Task: estimate the an NMR calculation (GIPAW in PBEsol) result for dolomite (calcium magnesium carbonate) (element: C).
Answer: largest span of ¹³C's shielding 70.4 ppm